First-principles data

1. K₄₇Mg₈Cd₂I₆₃ (space group Pmm2): r2SCAN+rVV10 heat of formation -1.5 eV/atom
2. Mg3BN3 (space group P63/mmc): HSE calculated band-gap energy 2.5 eV